Calculated properties

Task: estimate the DFT-PBE result for titanium monoaluminide (space group Pmmm).
Answer: density of states N(E) averaged over approximately E_F ± 0.4 eV 0.996 states/eV per atom

Task: estimate the DFT-PBEsol result for In2AlP3 (space group P-3m1).
Answer: density of states N(E) averaged over approximately E_F ± 0.4 eV 0.406 states/eV per atom

Task: estimate the DFT-PBEsol result for ordered Hf0.2Zr0.8Se2 (space group R-3m) (remark: doubtful).
Answer: density of states N(E) averaged over approximately E_F ± 0.4 eV 0.341 states/eV per atom

Q: What does DFT (LDA) give for ordered Hf0.75Zr0.25N (space group Pm-3m)?
A: The density of states N(E) averaged over approximately E_F ± 0.4 eV is 0.297 states/eV per atom.

Task: estimate the DFT-r2SCAN result for Zn substituting for Si (next to 6 Si, 2 Ta, 1 Ti and 3 W) in TiW2TaSi4 (space group Pmm2) (25% Zn).
Answer: density of states N(E) averaged over approximately E_F ± 0.4 eV 0.536 states/eV per atom

Q: What does DFT-PBE give for MoAlGe (space group P3212)?
A: The density of states N(E) averaged over approximately E_F ± 0.4 eV is 0.485 states/eV per atom.

Q: What does DFT-PBEsol give for a neutral Nb-site vacancy in Ta2NbC3 (space group P-3m1) (24-atom cell)?
A: The density of states N(E) averaged over approximately E_F ± 0.4 eV is 0.282 states/eV per atom.

Task: estimate the DFT-PBEsol result for a neutral native Ni interstitial in BaFeNiAl9 (space group P-6m2) (24-atom cell).
Answer: density of states N(E) averaged over approximately E_F ± 0.4 eV 0.311 states/eV per atom

Task: estimate the DFT-PBEsol result for a neutral Hf-site vacancy (site 3 of 4) in MgHf2Zr (space group Pmm2) (24-atom cell).
Answer: density of states N(E) averaged over approximately E_F ± 0.4 eV 1.096 states/eV per atom

Task: estimate the r2SCAN+rVV10 result for an Al atom occupying a Co lattice site in CoCuSi2 (space group Pmc2_1) (1 in 8).
Answer: density of states N(E) averaged over approximately E_F ± 0.4 eV 0.341 states/eV per atom

Task: estimate the DFT-r2SCAN result for neutral Li at an interstitial site in CuIn2O4 (space group I4_1/amd) (28-atom cell).
Answer: density of states N(E) averaged over approximately E_F ± 0.4 eV 0.238 states/eV per atom, near-E_F spin polarization -97.59 %, net μ_spin per cell 3 μ_B and largest on-site spin moment 0.588 μ_B

Q: What does DFT-PBE give for neutral antisite Ta on the Si sublattice (site 3 of 8) in HfTiTa2Si8 (space group Pm) (24-atom cell)?
A: The density of states N(E) averaged over approximately E_F ± 0.4 eV is 0.441 states/eV per atom.

Q: What does DFT (LDA) give for Mg2AlB6 (space group Cmmm)?
A: The density of states N(E) averaged over approximately E_F ± 0.4 eV is 0.153 states/eV per atom.

Q: What does r2SCAN+SOC give for a S atom occupying a N lattice site (next to 2 Hf, 1 Ti and 3 Zr) in HfZr2TiN4 (space group P2/m) (12.5% S)?
A: The density of states N(E) averaged over approximately E_F ± 0.4 eV is 0.322 states/eV per atom.

Q: What does DFT-PBEsol give for a neutral native C interstitial in Re2C (space group P6_3/mmc) (24-atom cell)?
A: The density of states N(E) averaged over approximately E_F ± 0.4 eV is 0.314 states/eV per atom.

Task: estimate the DFT-PBE result for ordered Hf0.75Zr0.25C (space group Pm-3m).
Answer: density of states N(E) averaged over approximately E_F ± 0.4 eV 0.149 states/eV per atom

Task: estimate the PBE+D3(BJ) result for Pt3TeS3Se2 (space group Cm) (remark: doubtful).
Answer: density of states N(E) averaged over approximately E_F ± 0.4 eV 0.235 states/eV per atom

Q: What does DFT-PBE give for a Bi atom occupying a Ti lattice site (site 2 of 2) in TaNbTiN3 (space group P-6m2) (16.7% Bi)?
A: The density of states N(E) averaged over approximately E_F ± 0.4 eV is 0.354 states/eV per atom.

Q: What does DFT (LDA) give for a P atom occupying a Si lattice site (next to 1 C) in CSi3 (space group R3m) (1 in 21)?
A: The density of states N(E) averaged over approximately E_F ± 0.4 eV is 0.204 states/eV per atom.

Task: estimate the PBE+rVV10L result for neutral antisite W on the Ta sublattice in Ta2NbWAl12 (space group Pmmm) (32-atom cell).
Answer: density of states N(E) averaged over approximately E_F ± 0.4 eV 0.294 states/eV per atom

Task: estimate the DFT-r2SCAN result for a Pt atom occupying an Ir lattice site (site 1 of 2) in HfTiIr2Si4 (space group Pm) (1 in 8).
Answer: density of states N(E) averaged over approximately E_F ± 0.4 eV 0.449 states/eV per atom

Task: estimate the DFT (LDA) result for a Nb atom occupying a Ta lattice site in ditantalum silicide (space group Ibam) (under -1% of biaxial strain in the (100) plane, 6.25% Nb).
Answer: density of states N(E) averaged over approximately E_F ± 0.4 eV 0.593 states/eV per atom

Q: What does DFT-r2SCAN give for a Mg atom occupying a Ti lattice site in Ti2WSi6 (space group C222) (1 in 8)?
A: The density of states N(E) averaged over approximately E_F ± 0.4 eV is 0.291 states/eV per atom.

Q: What does DFT-PBEsol give for neutral antisite C on the N sublattice in Nb2CN (space group Pmm2) (32-atom cell)?
A: The density of states N(E) averaged over approximately E_F ± 0.4 eV is 0.541 states/eV per atom.